{"compound": "RbK3Na2As2", "space_group": "P3m1", "system": "(11-20) surface, 10.6 Å film", "method": "PBEsol", "EA [eV]": 2.55}
{"compound": "(110)-oriented ordered Rb0.5K0.5Br0.5I0.5 surface", "space_group": "P4/mmm, tetragonal", "system": "13.8 Å film", "method": "PBEsol", "EA [eV]": 1.75}
{"compound": "Sr3Ga2O6", "space_group": "I4/mmm", "system": "(101) surface, 3.8 Å film", "method": "PBEsol", "EA [eV]": 3.25}
{"compound": "(11-20)-oriented AgSe2Y surface", "space_group": "P-3m1, trigonal", "system": "8.0 Å film", "method": "r2SCAN", "EA [eV]": 3.67}
{"compound": "(110)-oriented AuBiO2 surface", "space_group": "P21/m, monoclinic", "system": "9.2 Å film", "method": "PBEsol", "EA [eV]": 4.38}
{"compound": "Cs2LaAgI6", "system": "(10-10) film, about 7 Å thick, with Br for the outermost I", "method": "PBEsol+D3(BJ)", "EA [eV]": 2.40}
{"compound": "SbSe2", "space_group": "C2/m, monoclinic", "system": "free-standing 2D crystal, 2 layers", "method": "HSE06+D3", "remark": "doubtful", "EA [eV]": 3.77}
{"compound": "(110)-oriented MgSb2Sn2 surface", "space_group": "Cmc21, orthorhombic", "system": "9.1 Å film", "method": "HSE03", "remark": "doubtful: this k-mesh is coarse for a metal", "EA [eV]": 4.00}
{"compound": "InAl2NP2", "space_group": "I-4m2", "system": "(100) surface, 3.7 Å film", "method": "PBEsol", "EA [eV]": 3.86}
{"compound": "VS2", "space_group": "Cmce", "system": "sheet, 1 layer", "method": "r2SCAN+D3(BJ)", "EA [eV]": 5.77}
{"compound": "(11-20)-oriented Mg2Pb3S3Se2 surface", "space_group": "R3m, rhombohedral", "system": "4.0 Å film", "method": "PBEsol", "EA [eV]": 2.92}
{"compound": "ordered W0.5Mo0.5SeTe", "system": "neutral Te monovacancy (V_Te) in a sheet, 36-atom cell", "method": "r2SCAN", "remark": "doubtful", "EA [eV]": 4.19}
{"compound": "(100)-oriented Ag2AsS4Tl surface", "space_group": "I222, orthorhombic", "system": "10.0 Å film", "method": "HSE06", "EA [eV]": 3.75}
{"compound": "(11-20)-oriented N3ScY2 surface", "space_group": "P-3m1, trigonal", "system": "6.7 Å film", "method": "r2SCAN", "EA [eV]": 1.66}
{"compound": "BaCaBiBr", "space_group": "R-3m", "system": "(10-11) surface, 9.0 Å film", "method": "HISS", "EA [eV]": 1.90}
{"compound": "(010)-oriented ordered AlAs0.6Sb0.4 surface", "space_group": "Cm, monoclinic", "system": "4.2 Å film", "method": "r2SCAN", "EA [eV]": 3.64}
{"compound": "ceria (CeO2)", "space_group": "Fm-3m", "system": "(111) surface, 15.6 Å film", "method": "r2SCAN", "EA [eV]": 4.42, "lab value": "CeO2 (Fm-3m): electron affinity = 4 eV (from conduction band minimum versus vacuum)"}
{"compound": "(010)-oriented Li2O4PbRb2 surface", "space_group": "C2/m, monoclinic", "system": "6.9 Å film", "method": "HSE06", "EA [eV]": 2.70}
{"compound": "(11-20)-oriented B8 magnesium telluride surface", "system": "10.5 Å film", "method": "r2SCAN", "EA [eV]": 3.95}
{"compound": "ordered MoS0.5Te1.5", "system": "free-standing 2D crystal", "method": "r2SCAN", "remark": "doubtful", "EA [eV]": 4.27}
{"compound": "(100)-oriented AsCdCs surface", "space_group": "P4/nmm, tetragonal", "system": "13.8 Å film", "method": "HISS", "EA [eV]": 2.19}
{"compound": "Br6GePb2", "space_group": "P-31m, trigonal", "system": "free-standing 2D crystal, 4 layers", "method": "r2SCAN+rVV10", "EA [eV]": 3.86}
{"compound": "MnSb2O6", "space_group": "P-31m", "system": "(11-20) surface, 10.4 Å film", "method": "r2SCAN", "EA [eV]": 5.86}
{"compound": "ordered Mg0.25Zn0.75O", "system": "film with its surfaces parallel to the (100) planes, about 11 Å thick, with Cu for the outermost Zn", "method": "HSE06", "remark": "doubtful", "EA [eV]": 4.45}